## Ti₇VSi₈ (titanium vanadium silicide) (Pmmm), Si-site Al (next to 4 Si, 7 Ti and 1 V), 1 of 16 replaced
optPBE-vdW results
DOS within ~0.4 eV of E_F: 0.645 states/eV per atom

## corundum-type Ti₂O₃ (R3̄c)
HSE06 results
DOS within ~0.4 eV of E_F: 0.136 states/eV per atom

## rock-salt ZrN (Fm-3m), Rh substituting for Zr, 1 in 16
r²SCAN results
DOS within ~0.4 eV of E_F: 0.303 states/eV per atom

## K₃ZrTa₂O₉ (potassium zirconium tantalum oxide) (P3̄m1)
PBEsol results
DOS within ~0.4 eV of E_F: 0.398 states/eV per atom

## Y5Ge3 (P63/mcm), Li substituting for Ge, 8.33% Li
PBEsol results
DOS within ~0.4 eV of E_F: 0.754 states/eV per atom

## Pt₅NiGeSi₂ (Cm)
optB86b-vdW results
DOS within ~0.4 eV of E_F: 0.289 states/eV per atom

## ZrTaMo₂S₈ (zirconium tantalum molybdenum sulfide) (Pmm2), Mo-site Bi (site 1 of 2), 1 of 4 replaced
rVV10 results
DOS within ~0.4 eV of E_F: 0.520 states/eV per atom

## SbP (P1̄), neutral Sb-site vacancy, simulation box of 36 atoms
rVV10 results
remark: doubtful: the cells may differ in a second way, such as a distortion that only some of them made, so their differences needn't come from the stated change
DOS within ~0.4 eV of E_F: 0.178 states/eV per atom

## intermetallic Fe₄Ir₃Ni (C2/m), Fe-site Cu, 1 of 16 replaced
PBEsol results
remark: not the ground state
DOS within ~0.4 eV of E_F: 1.246 states/eV per atom
spin polarisation near the Fermi level: 9.44 %
M_tot per cell: 33.85 μB
maximum site-projected spin moment: 2.304 μB

## intermetallic Pt₃In₂ (P6₃/mmc), In-site Ta (site 2 of 3), 1 of 16 replaced
r2SCAN+SOC results
DOS within ~0.4 eV of E_F: 0.275 states/eV per atom

## intermetallic MgPd₄In₃ (I4/mmm), neutral Pd on the Mg site, simulation box of 32 atoms
HISS results
DOS within ~0.4 eV of E_F: 0.272 states/eV per atom

## Zr₃Te (zirconium telluride) (P4/mmm)
r2SCAN+SOC results
DOS within ~0.4 eV of E_F: 0.833 states/eV per atom

## Ti₂Ir₆B (titanium iridium boride) (P4/mmm), neutral Ir-site vacancy (13-fold site), simulation box of 36 atoms
GAM results
DOS within ~0.4 eV of E_F: 0.437 states/eV per atom

## intermetallic PtCuAl₆ (P4/mmm), neutral Cu-site vacancy, simulation box of 32 atoms
LDA results
DOS within ~0.4 eV of E_F: 0.372 states/eV per atom

## Ca₂ScRh₇P₃ (calcium scandium rhodium phosphide) (I4̄m2), Ca-site Y, 1 of 4 replaced
HSE06 results
DOS within ~0.4 eV of E_F: 0.450 states/eV per atom

## Sr3BiO6 (R-3), Sn substituting for Bi, 1 in 4
r²SCAN results
DOS within ~0.4 eV of E_F: 1.154 states/eV per atom

## intermetallic RuPt₂ (I4/mmm), neutral Ru on the Pt site, simulation box of 27 atoms
PBEsol results
DOS within ~0.4 eV of E_F: 1.257 states/eV per atom

## intermetallic Ba₃Au₂In₇ (R3̄m), Au-site Ga, 25% Ga doping
LDA results
DOS within ~0.4 eV of E_F: 0.463 states/eV per atom

## Y4Pd3Ge (Pmm2), neutral Pd vacancy (site 2 of 3), 32-atom cell
MVS results
DOS within ~0.4 eV of E_F: 0.639 states/eV per atom

## V3NiPt (Cmcm)
r²SCAN results
DOS within ~0.4 eV of E_F: 0.854 states/eV per atom

## Sc₅SbSe₄ (C2/m), Se-site S (site 1 of 2), 1 of 12 replaced
OFR2 results
DOS within ~0.4 eV of E_F: 0.569 states/eV per atom

## TiPt3Si3Ge (Pm), neutral Si vacancy (next to 5 Pt, 2 Si and 1 Ti), 32-atom cell
HSE12s results
DOS within ~0.4 eV of E_F: 0.273 states/eV per atom

## intermetallic MgAgSn (I4/mmm), Ag-site Pd, 1 of 10 replaced
BEEF-vdW results
DOS within ~0.4 eV of E_F: 0.372 states/eV per atom

## YIr₃B₂ (yttrium iridium boride) (P6/mmm)
rSCAN results
DOS within ~0.4 eV of E_F: 0.325 states/eV per atom